First-principles data

crystal  system  theory  remark  result
silicon (001) (clean, 2x1 reconstruction)  band of the symmetric Si-H stretch of SiH2 bonded to Si (one mode per cell) at the reacting site after the step Si2H6(g) → Si2H5* + H* (at the two atoms of one dimer (bare Si and bare Ge)), 2.4 nm² cell  r2SCAN+rVV10  the product may have lower forms  harmonic normal-mode frequency 2188 cm^-1; ν_anh (Morse estimate) 2104 cm^-1; harmonic freq. (deuterated, H → D) 1566 cm^-1
amorphous SiO2 with 4.1 OH per nm²  band of the C-H stretch of CH bonded to two C and Hf (5 modes per cell) at the reacting site before the step O-H* + O-Hf(C5H5)(NMe2)2* → (O)2Hf(C5H5)(NMe2)* + HNMe2 (earlier: HfCp(NMe2)3 binds at O-H and loses NMe2 as HNMe2), 1.5 nm² cell  rev-vdW-DF2  such values missed their lab check in r2SCAN+rVV10; one small patch, and a learned potential made the glass  intensity-weighted average harmonic wavenumber 3144 cm^-1
hydroxylated monoclinic HfO2(-111), with 2.3 terminal OH and 2.3 bridging OH per nm²  band of the rock of CH3 bonded to C (mixed with the twist of CH2 bonded to C and S; C-C stretch of CH3 bonded to C; the higher in wavenumber of 2 such; 2 modes per cell) at the reacting site after the step OH* + EtSH → SEt* + H2O, 1.3 nm² cell  r2SCAN+rVV10  such values missed their lab check in r2SCAN+rVV10; the product may have lower forms  intensity-weighted average harmonic wavenumber 1057 cm^-1; harmonic freq. (deuterated, H → D) 857 cm^-1
β-Si3N4(0001) with 6.0 NH2 and 6.0 NH per nm²  band of the rock of NH2 bonded to Si (2 modes per cell) at the reacting site before the step N-H* + SiMe3Cl → N-SiMe2Cl* + CH4, 1.5 nm² cell  r2SCAN+rVV10  such values missed their lab check in r2SCAN+rVV10; less sure, as it couples to atoms that were held  intensity-weighted average harmonic wavenumber 873 cm^-1; harmonic freq. (deuterated, H → D) 679 cm^-1